Simulation summary

| crystal | symmetry | case | method | remark | result | experiment |
|---|---|---|---|---|---|---|
| Fe3Ni8Pt | Pmmm | - | GGA-PBEsol | - | a-axis length 3.544 Å; b-axis lattice constant 3.546 Å; unit-cell parameter c 10.56 Å; density 10.41 g/cm^3; average nearest-neighbor distance 2.469 Å | - |
| GeMn2Ni2Si | Pmc21 | - | GGA-PBE | - | maximum site-projected spin moment 2.900 μ_B | - |
| Ge6Si5Sn | C2 | biaxially strained by -1% in the (010) plane | PET-MAD-S 1.6 (machine-learned potential) | - | strain energy E_s 1.593 meV per atom; average in-plane stress (σ_xx + σ_yy)/2 (tensile > 0) -1.193 GPa | - |
| O6Sr2TiZr | Pmm2 | - | GGA-PBEsol | doubtful | average electron effective mass 0.85 m_0 | - |
| AlAs3In2 | I-4m2 | -1% uniaxial strain parallel to [110] | r²SCAN | - | a-axis length 4.199 Å; unit-cell parameter c 17.95 Å; density 5.051 g/cm^3; average nearest-neighbor distance 2.554 Å; min. Al–1NN distance 2.486 Å; longest Al bond length in the first coordination shell 2.486 Å | - |
| SnMgO2 | P4mm | - | r2SCAN+rVV10 | - | calculated band-gap energy 1.67 eV | - |
| Al2NiPt | Pmn21 | biaxially strained by +0.5% in the (100) plane | MACE-MPA-0 (machine-learned potential) | - | average volume per atom 14.1 Å³ per atom | - |
| GaInTe4Zn | C2 | - | PET-OMat-S (machine-learned potential) | - | E_f -0.39 eV/atom | - |
| LaO7Si2Y | C2 | - | GGA-PBE | - | calculated band-gap energy 4.88 eV | - |
| InO4TlV | P-3m1 | - | PBE+U | - | average volume per atom 17.1 Å³ per atom | - |
| Fe2Co3Ni2 | I4mm | - | GGA-PBE | - | a-axis length 2.481 Å; unit-cell parameter c 25.36 Å; density 8.638 g/cm^3; average nearest-neighbor distance 2.472 Å; min. Co–1NN distance 2.455 Å; longest Co bond length in the first coordination shell 2.570 Å | - |
| MoB2 | P63/mmc | - | SCAN | - | average DOS within approximately ±0.4 eV of the Fermi level 0.255 states/eV per atom | - |
| In3Cu5O4 | Cm | - | revPBE | doubtful: the average over energy may be far from the value at the Fermi level itself, and can even change the other way | average DOS within approximately ±0.4 eV of the Fermi level 0.197 states/eV per atom | - |
| HfPtS4 | P2/m | biaxially strained by +0.8% in the (001) plane | MACE-MPA-0+D3(BJ) (machine-learned potential) | - | strain energy E_s 0.917 meV per atom; average in-plane stress (σ_xx + σ_yy)/2 (tensile > 0) 0.911 GPa | - |
| Al2BiLa3O9 | P4/mmm | - | GGA-PBE | - | average volume per atom 13.3 Å³ per atom | - |
| MgS2Zn | Cm | - | MACE-MPA-0 (machine-learned potential) | - | average volume per atom 21.7 Å³ per atom | - |
| rhombohedral BiFeO3 | R3c | +2% uniaxial strain along [0001] | PBE+U | - | magnetic moment 0.00 Bohr magnetons per atom | BiFeO3 (perovskite): saturation moment per atom 0.01 μB (in a saturating field, 5 K, weak ferromagnetism of canted antiferromagnet, epitaxial film, SQUID magnetometry) |
| Cd3MgS2Se2 | Cm | - | mBJ | - | calculated band-gap energy 2.58 eV | - |
| Br5LiNa4 | I4/mmm | +0.5% uniaxial strain parallel to [001] | RPBE+D3 | - | calculated lowest direct band-gap energy E_dir 4.348 eV | - |
| Si2TiZr | P21/m | (100) plane strained biaxially by +1%, remaining dimensions unchanged | GGA-PBE | - | average DOS within approximately ±0.2 eV of the Fermi level 0.310 states/eV per atom; strain energy E_s 3.213 meV per atom; average in-plane stress (σ_xx + σ_yy)/2 (tensile > 0) 3.234 GPa | - |
| Sb2Se2Te | R-3m | +2% biaxial strain in the (0001) plane | LDA | - | strain energy E_s 5.910 meV per atom; average in-plane stress (σ_xx + σ_yy)/2 (tensile > 0) 1.684 GPa | - |
| Co2SnY6 | Immm | - | GGA-PBE | - | a-axis length 9.448 Å; b-axis lattice constant 9.695 Å; unit-cell parameter c 9.950 Å | - |
| BaO6SrZr2 | Cmcm | biaxially strained by -1.6% in the (001) plane | r²SCAN | - | strain energy E_s 7.576 meV per atom; average in-plane stress (σ_xx + σ_yy)/2 (tensile > 0) -5.048 GPa | - |
| IrCoAl2 | P4/mmm | +1.6% uniaxial strain along [100] | GGA-PBE | - | calculated band-gap energy 0.00 eV | - |